First-principles data

According to HSE06 on r2SCAN+rVV10 geometries, Sc/H co-substituted polar orthorhombic HfO2, Sc at 3.12% of the cation sublattice and H at 1.56% of the anion sublattice (zero stress, single Hf31ScO63H SQS cell, homogeneous polarization switching with polar and spacer layers interchanged) (remark: not checked against measurements; may be too low, as this method's own top may lie elsewhere; another path to the same state is lower) has an energy barrier to polarisation reversal, ΔEb of 53.9 meV per formula unit.

According to GGA-PBEsol, the band of the Hf-O stretch of OH bonded to two Hf (mixed with the bend of OH bonded to two Hf; the higher in wavenumber of 2 such; one mode per cell) at the reacting site before the step O-H* + O-Hf(OH)3* → (O)2Hf(OH)2* + H2O (earlier: HfCl4 binds at O-H and loses Cl as HCl, then H2O replaces the grafted group's Cl with OH, releasing HCl (three times)) on hydroxylated m-HfO2(-111) surface (OH coverage: 2.3 nm⁻² terminal, 2.3 nm⁻² bridging) (1.3 nm² surface cell) (remark: not checked against measurements; less sure, as it couples to atoms that were held) has an infrared band strength per cell for out-of-plane polarisation of 33 km/mol.

At the r²SCAN level, the N_i-S_C associate in 4H-SiC (P63mc) (C_h site, net magnetic moment 0 μB at q = +1 and 1 μB at q = 0, not the lowest-energy form but a metastable one at q = 0) (remark: one charge is never the lowest (negative U)) shows a mass-weighted atomic displacement between the relaxed +1 and 0 charge states of 1.23 amu^½ Å and a largest single-atom relaxation between charge states +1 and 0 of 0.19 angstrom.

According to r²SCAN, O_N in sinoite (Si2N2O) (spin-polarized, total moment 1 μB at charge state 0 and 0 μB at charge state -1, not the lowest-energy structure but a metastable one at charge state -1) (remark: one charge is never the lowest (negative U); such energies were too low in their lab check) has a vertical photoluminescence energy for electron capture at charge 0 of 0.32 eV, an optical ionization energy (vertical) for electron detrapping from charge -1 of 3.19 eV, a vertical luminescence energy for valence-band hole capture, initial defect charge -1 of 2.44 eV and a Franck-Condon photoionization energy for hole release from charge 0 of 5.31 eV.